Computed values

## Ca₂In₃Cu₂ (C2/m, No. 12)
PET-OMat-S (machine-learned potential) results
lowest optical phonon at the zone centre (negative if imaginary): 58.07 cm⁻¹

## ScCrIr6 (P4/mmm)
SevenNet-l3i5 (machine-learned potential) results
lowest optical phonon at the zone centre (negative if imaginary): 84.71 cm⁻¹

## CsKP₃ (Fmmm, No. 69)
DFT-PBEsol results
lowest optical phonon at the zone centre (negative if imaginary): -48.46 cm⁻¹

## Mg2Hg2ZnSe5 (Imm2)
PET-MAD-S 1.6 (machine-learned potential) results
lowest optical phonon at the zone centre (negative if imaginary): 22.03 cm⁻¹